DFT (r2SCAN) gives monoclinic Pd2P4S11O (space group P2, #3) (remark: doubtful: the cell and its end members may not have kept one structure) an energy of mixing from PdP2O6 and PdP2S6 in the Pmna structure of 15.35 meV/atom. r2SCANh gives monoclinic Pd2P4SO11 (space group P2, #3) (remark: doubtful: the cell and its end members may not have kept one structure) an energy of mixing from PdP2O6 and PdP2S6 in the Pmna structure of 55.5 meV/atom.